DFT results

| compound | symmetry | theory | remark | formation energy [eV/atom] |
|---|---|---|---|---|
| monoclinic Sr2Lu2Cu2SeS5 | Cm | WC | doubtful: it includes the strain energy of another functional's geometry | -1.79 |